Calculated properties

Calculations on Al6P5As (C222) with DFT-r2SCAN yield a formation energy of -0.7 eV atom⁻¹.

Calculations on the (001) surface of SrY2F8 (C2) (5.1 Å film) with DFT-r2SCAN yield a surface energy of 0.6 J m-2.

Calculations on a (100) slab of PdTa5 (Cmmm) (6.9 Å slab) with DFT-PBEsol yield a density of electronic states g(E) within roughly 0.2 eV on either side of the Fermi level of 1.191 states/eV per atom.

Calculations on a Cd substitutional on In (Cd_In) (next to 4 P) in Ga2In2P3As (Cm) (site fraction 1/8) with DFT-PBEsol yield a substitutional energy of 0.8 eV.

With DFT-r2SCAN, we obtain for the neutral Se self-interstitial (Se_i) in Zn2Cd5S6Se (R3m) (42-atom supercell, referenced to the pure elements) a formation enthalpy of 2.0 eV.

Calculations on a (110) slab of Al3Co2Rh (P4/mmm) (8.2 Å slab) with MACE-MPA-0 (machine-learned potential) yield a surface energy of 2.0 J m-2.

With PET-MAD-S 1.6 (machine-learned potential), we obtain for GaRh2Sc4 (R-3m) a G_VRH of 40.16 GPa, a Hill Young's modulus EH of 106.2 GPa, an elastic constant C11 of 154.0 GPa, an elastic constant C12 of 78.92 GPa, an elastic constant C13 of 70.92 GPa and an elastic constant C33 of 144.7 GPa.

Calculations on a (11-20) slab of Al4NP3 (R3m) (9.2 Å slab) with optB88-vdW (remark: doubtful: it includes the strain energy of another functional's geometry) yield a surface energy of 0.7 J m-2.

Calculations on W3ReS2Se6 (Pm) with r2SCAN+D3(BJ) yield a density of electronic states g(E) within roughly 0.4 eV on either side of the Fermi level of 0.196 states/eV per atom.

Calculations on a (110) slab of Pd3NbMg2 (P4/mmm) (4.1 Å slab) with DFT-PBEsol yield a surface energy of 1.7 J m-2.

Calculations on MnTa2S6 (C2/m) with HSE06+D3(BJ) yield a calculated band gap Eg of 0.0 eV.

With DFT-r2SCAN, we obtain for a (101) slab of Fe4Mn3 (I4/mmm) (8.2 Å slab) (remark: doubtful: the cells may differ in a second way, such as a distortion that only some of them made, so their differences needn't come from the stated change) an electron work function of 3.8 eV.

With HSE03, we obtain for TaSc8 (I4/mmm) a calculated band gap Eg of 0.0 eV.

With DFT-HSE06, we obtain for a (010) slab of PdK2S2 (Cmc2_1) (22.9 Å slab) a surface energy of 0.5 J m-2.

Calculations on a (101) slab of Mo4Ta5Hf (P4/mmm) (9.5 Å slab) with DFT-HSE06 yield an electron work function of 3.7 eV.

Calculations on a Sn substitutional on Zn (Sn_Zn) in ZnIrMg6 (I4/mmm) (site fraction 1/9) with rMS-RPBEl (remark: doubtful: it includes the strain energy of another functional's geometry) yield a substitutional energy of 0.5 eV.

With DFT-r2SCAN, we obtain for a neutral In vacancy defect (Vac_In) (6-fold site) in SnGeIn4Se8 (R3m) (28-atom supercell, referenced to the pure elements) (remark: doubtful: it includes the strain energy of another functional's geometry) a formation enthalpy of 1.1 eV.

With DFT-r2SCAN, we obtain for Ga substituting for Ge in LaFe3Ge2 (P63/mmc) (1 in 12) a density of electronic states g(E) within roughly 0.4 eV on either side of the Fermi level of 0.637 states/eV per atom, a spin polarisation of the electronic states near the Fermi level of -28.15 %, a total spin moment per cell of 42.54 μ_B and a largest local spin magnetic moment μ_spin of 2.851 μ_B.

With DFT-PBEsol, we obtain for a (110) slab of IrCr (P4/mmm) (9.3 Å slab) (remark: doubtful: the cells may be in different spin or electronic states, so their differences needn't come from the stated change) a magnetization M of 0.2 Bohr magnetons per atom.

With LAK, we obtain for the (11-20) surface of ZnAlSbTe (R3m) (8.7 Å film) (remark: doubtful: it includes the strain energy of another functional's geometry) a surface energy of 0.5 J m-2.

With PET-OMat-S (machine-learned potential), we obtain for La2PtAl6Si4 (R-3m) a formation energy of -0.5 eV atom⁻¹.

With MACE-MPA-0 (machine-learned potential), we obtain for ZnCu2IrSc4 (R-3m) a compression modulus of 93 GPa.

With DFT-r2SCAN, we obtain for a (100) slab of RhFe2Cr (I4/mmm) (7.2 Å slab) (remark: doubtful) an electron work function of 4.4 eV.

With SCAN, we obtain for a (11-20) slab of RhCsSe2 (R3m) (5.8 Å slab) an ionization potential (IP) of 3.2 eV.

With DFT-HSE06, we obtain for Sc4Ni3In (C2/m) a cell volume per atom of 17 A^3/atom.

With DFT-r2SCAN, we obtain for a (101) slab of AgLuTe2 (P-42_1m) (7.7 Å slab) a CBM depth below vacuum of 3.8 eV.

Calculations on a (110) slab of Ba2CdAsBi (Cmc2_1) (13.7 Å slab) with HISS yield an ionization potential (IP) of 2.9 eV.

With DFT-HSE06, we obtain for a (001) slab of Ni7Pt5 (C2/m) (16.4 Å slab) (remark: doubtful: the cells may be in different spin or electronic states, so their differences needn't come from the stated change) a density of electronic states g(E) within roughly 0.2 eV on either side of the Fermi level of 0.261 states/eV per atom, a spin polarisation of the electronic states near the Fermi level of -22.05 % and a largest local spin magnetic moment μ_spin of 1.421 μ_B.

Calculations on a neutral V vacancy in V4PS8 (F-43m) (26-atom cell, from the pure elements) with OFR2 (remark: doubtful: it includes the strain energy of another functional's geometry) yield a formation enthalpy of 2.5 eV.

Calculations on a (100) slab of Pd2GdSi (Pnma) (7.3 Å slab) with HISS yield a density of electronic states g(E) within roughly 0.2 eV on either side of the Fermi level of 0.360 states/eV per atom, a spin polarisation of the electronic states near the Fermi level of 29.09 % and a largest local spin magnetic moment μ_spin of 7.171 μ_B.

With vdW-DF, we obtain for Sr substituting for In in zinc-blende InSb (F-43m) (1 in 16) (remark: doubtful) a total spin moment per cell of 0.000 μ_B and a largest local spin magnetic moment μ_spin of 0.000 μ_B.

Calculations on the (110) surface of HfTi4C5 (C2/m) (8.8 Å film) with DFT-r2SCAN yield a density of electronic states g(E) within roughly 0.2 eV on either side of the Fermi level of 0.188 states/eV per atom.